DFT results

| formula | system | functional | remark | ¹⁷O quadrupole coupling constant (C_Q) [MHz] |
|---|---|---|---|---|
| amorphous InGaZnO4 | O atom (bonded to 1 Ga and 2 Zn at 1.80 to 1.95 Å), pristine, quenched model 2 | LAK on r²SCAN geometries | such values missed their lab check; a learned potential made the glass | 4.58 |